Computed values

r2SCAN meta-GGA run on orthorhombic antimony arsenide in Pnma finished: formation enthalpy = 0.00 eV per atom
r2SCAN+U run on GeW2O6 in Pbcn finished: formation enthalpy = -1.93 eV per atom
r2SCAN+rVV10 run on Na4InGa3Bi2Sb14 in Pm finished: formation enthalpy = -0.20 eV per atom
r2SCAN meta-GGA run on TiNbS3 in P3m1 finished: formation enthalpy = -1.42 eV per atom
r2SCAN meta-GGA run on IrAlSi in Aea2 finished: formation enthalpy = -0.83 eV per atom
HSE06 hybrid DFT run on orthorhombic CuHgInTe3 in C2221 finished: formation enthalpy = -0.38 eV per atom
r2SCAN meta-GGA run on trigonal Rb2Au5In8 in P-3m1 finished: formation enthalpy = -0.29 eV per atom
r2SCAN+rVV10 run on tetragonal BaLaZrTiN4 in P4mm finished: formation enthalpy = -1.60 eV per atom
r2SCAN+U run on hexagonal Cu2HfO3 in P63/mcm finished: formation enthalpy = -2.11 eV per atom
HSE06 hybrid DFT run on cubic double perovskite strontium aluminum niobate finished: formation enthalpy = -3.10 eV per atom
r2SCAN+rVV10 run on rhombohedral Mg4Se3S in R-3m finished: formation enthalpy = -1.52 eV per atom
r2SCAN meta-GGA run on tetragonal GdBiV2O8 in I-4m2 finished: formation enthalpy = -2.68 eV per atom
r2SCAN+U run on CuZnVO4 in Imma finished: formation enthalpy = -1.76 eV per atom
r2SCAN meta-GGA run on trigonal K2C6(CN) in P3m1 finished: formation enthalpy = -0.14 eV per atom
rev-vdW-DF2 run on trigonal lead carbonate in P3221 finished: formation enthalpy = -1.45 eV per atom [experiment: PbCO3 (orthorhombic, Pnma): formation enthalpy -699.1 kJ/mol (298 K)]
r2SCAN meta-GGA run on tetragonal Sc3HfN4 in I4/mmm finished: formation enthalpy = -2.18 eV per atom